InGa3N3As [P3m1]
functional: M06-SX
computed band gap: 0.00 eV

ordered Mg$_{0.5}$Cd$_{0.5}$S$_{0.5}$Se$_{0.5}$ [Pmm2], +0.8% biaxial strain parallel to (010)
functional: DD-RSH-CAM
computed direct gap E$_g$,dir: 3.137 eV

palladium nickel silicide PdNi$_3$Si$_2$ [P4mm]
functional: mBEEF
E$_f$: -0.56 eV atom⁻¹

K2PbBr4 [C2/m]
functional: DFT-r2SCAN
m$_e$*: 0.64 m₀

W-Ir-Ru compound W$_2$IrRu [Cmmm]
functional: DFT-r2SCAN
volume per atom: 14.9 Å3/atom

scandium nickel gallium silicide Sc$_3$NiGa$_3$Si$_2$ [P$\bar{6}$2m]
functional: DFT-PBEsol
intrinsic resistivity at 300 K: 30.3 uOhm cm

ordered In$_{0.5}$Al$_{0.5}$As$_{0.5}$Sb$_{0.5}$ [Pmm2], under uniaxial strain of -1.2% in the [010] direction
functional: DFT-PBEsol
volume per atom: 28.2 Å3/atom

ordered Sn$_{0.5}$Ge$_{0.5}$ [R$\bar{3}$m]
functional: DFT-r2SCAN
volume per atom: 29.1 Å3/atom

LiVOsSi [F-43m]
functional: DFT-PBEsol
lowest zone-center optical phonon frequency (negative if imaginary): 238.2 1/cm

barium hafnium selenide Ba$_2$HfSe$_4$ [I4/mmm]
functional: WC
m$_e$*: 0.19 m₀

DySBr [Pmmn]
functional: HSE06+D3(BJ)
computed band gap: 3.35 eV

Ta-Cr-Fe compound Ta$_2$CrFe [Fm$\bar{3}$m]
functional: DFT-r2SCAN
remark: without LO-TO splitting
highest phonon wavenumber at q = 0 (without LO–TO splitting): 302 1/cm